Crystal  Symmetry  Functional  Result
Ga2Zn3Te2O12  C2, monoclinic  r2SCAN  density 5.79 g/cm³; energy above competing phases 46 meV/atom; cohesive energy 4.08 eV/atom
Ba5HgSb3  P63/mcm  r2SCAN  density 5.81 g/cm³; energy above competing phases 39 meV/atom; cohesive energy 3.17 eV/atom; states at Fermi level 0.49 per eV per atom
TlV4O10  C2/m  r2SCAN  density 4.65 g/cm³; energy above competing phases 2 meV/atom; cohesive energy 5.68 eV/atom; states at Fermi level 0.14 per eV per atom
BiTlK2Cl6  Pc, monoclinic  r2SCAN+rVV10  density 3.81 g/cm³; cohesive energy 3.14 eV/atom
MnVO3(SO4)  P21  r2SCAN+rVV10  density 3.33 g/cm³; energy above competing phases 32 meV/atom; cohesive energy 5.11 eV/atom
IrRhMnGe  P4/nmm, tetragonal  r2SCAN  density 12.64 g/cm³; energy above competing phases 59 meV/atom; cohesive energy 5.37 eV/atom; states at Fermi level 0.25 per eV per atom
CoMnThGe2  I4/mmm, tetragonal  r2SCAN  density 9.13 g/cm³; energy above competing phases 39 meV/atom; cohesive energy 4.87 eV/atom; states at Fermi level 0.43 per eV per atom
BeSiSe3  I-42d  r2SCAN+rVV10  density 4.30 g/cm³; energy above competing phases 41 meV/atom; cohesive energy 4.00 eV/atom